First-principles data

- Ga2PAs (P3m1): HSE06 calculated minimum direct band gap 1.586 eV; vs observed: GaP0.5As0.5 (alloy, F-43m): smallest direct gap = 2.04 eV (polycrystal, 1e+17 carriers per cm³, 300 K, electroreflectance)
- cubic TaAg3Te4 (P-43m, No. 215): CAM-B3LYP calculated minimum direct band gap 4.799 eV
- PtNiO4 (P2/m): M06-SX calculated minimum direct band gap 2.218 eV
- rhombohedral ordered Mg0.5Hg0.5O (R-3m, No. 166), at a pressure of 4 GPa: TM calculated minimum direct band gap 2.351 eV